DFT results

DFT-PBE run on AlInO3 in R3c, W substituting for In, 1 in 8 (remark: doubtful: it includes the strain energy of another functional's geometry) finished: substitutional energy = 2.11 eV
HSE06@PBE run on trigonal LiNbO₃, (11-20) slab, slab thickness = 10.3 Å finished: E_vac − E_CBM = 3.07 eV [experiment: LiNbO3 (R3c): electron affinity 1.5 eV]
DFT-PBEsol run on FeB-type ZrSi, (001) slab, slab thickness = 10.6 Å finished: WF = 3.92 eV
DFT-HSE06 run on PbSnSe₂ in #166 finished: computed minimum vertical band gap = 0.214 eV
HSE03 run on Cs₂PbSnIBr₅ in #47 (remark: doubtful: it includes the strain energy of another functional's geometry) finished: ΔE_mix vs. P4/mmm Cs₂PbSnBr₆ and P4/mmm Cs₂PbSnI₆ = 11.65 meV/atom
DFT-PBEsol run on CdMgO2 in R-3m finished: unit-cell edge length a = 3.142 Å, c = 15.71 Å, crystallographic density D_x = 6.258 g/cm^3, nearest-neighbor distance averaged over all atoms = 2.192 Å, minimum nearest-neighbour distance = 2.142 Å
DFT-PBEsol run on antifluorite Rh₂P, neutral rhodium on the phosphorus site (Rh_{P}), supercell size: 24 atoms finished: density of states N(E) averaged over approximately E_F ± 0.4 eV = 0.534 states/eV per atom
PET-MAD-S 1.6 (machine-learned potential) run on Cs₂Pb₂Cl₅F in #38 finished: volume per atom = 33.1 Å³/atom
DFT-PBEsol run on Ti₂HfCN₂ in #164 finished: bulk modulus = 267 GPa
DFT-PBEsol run on α-cristobalite SiO2 in P41212 finished: formation enthalpy = -2.88 eV per atom [experiment: formation enthalpy -909.5 kJ/mol (α-cristobalite, 298 K)]
HSE06@PBE run on rock-salt SrO, (110) slab, slab thickness = 7.2 Å finished: computed energy gap = 3.18 eV [experiment: bulk SrO (Fm-3m): band gap 5.8 eV]
DFT-PBEsol run on Hf₂SnGeO₈ in #71 finished: volume per atom = 11.6 Å³/atom
DFT-PBE run on orthorhombic SrZrO₃ in #62, (001) slab, slab thickness = 5.8 Å (remark: doubtful: it includes the strain energy of another functional's geometry) finished: surface energy = 1.10 J m⁻²
DFT-PBE run on Si₄CGe₃ in #38, aluminum at the silicon position (Al_{Si}) (next to 2 C), 1 out of 16 finished: unit-cell edge length a = 3.736 Å, cell length b = 7.529 Å, c = 10.72 Å, average distance from the impurity site to the 2 nearest atoms = 2.269 Å, per-atom volume change ΔV/V_0 = 0.099 %
DFT-PBEsol run on FeCoPt in Imm2, (100) surface, 5.3 Å film finished: surface energy = 2.42 J m⁻²
DFT-r2SCAN run on Ti₃Mo₃C₂P₄ in #164, neutral phosphorus on the carbon site (P_{C}), vs. pure elements, 48 atoms/cell finished: E_form = -0.63 eV
rev-vdW-DF2 run on ordered In₀.₅Ga₀.₅S in #164, 2D sheet, 2 layers thick (remark: doubtful) finished: E_vac − E_CBM = 5.09 eV
LDA+SOC run on 2H-SnS2 in P-3m1, sheet, 2 layers finished: E_vac − E_CBM = 5.52 eV [experiment: SnS2 (P-3m1): electron affinity 4.16 eV (single crystal, 300 K, slight surface contamination, possible band bending, XPS and IPES)]
TPSS run on NaSnP in #186, (11-20) slab, slab thickness = 3.9 Å finished: E_vac − E_CBM = 2.92 eV
DFT-r2SCAN run on HfTa2NbC4 in P2/m finished: density of states N(E) averaged over approximately E_F ± 0.4 eV = 0.289 states/eV per atom
PBEsol+D3 run on Be5ZnO6 in Cm, neutral O vacancy (site 1 of 6), 36-atom cell, from the pure elements (remark: doubtful: it includes the strain energy of another functional's geometry) finished: E_form = 7.91 eV
DFT-PBEsol run on K4NiPdAs4 in C2/m finished: polycrystalline shear wave velocity = 1.837 km s⁻¹, elastic-constant Debye temperature T_D = 203.6 K
WC run on SnGeSTe in Cm, (010) surface, 6.3 Å film finished: valence band maximum below the vacuum level = 4.64 eV
DFT-PBE run on SiCO₄ in #9, (010) slab, slab thickness = 7.8 Å finished: computed energy gap = 5.64 eV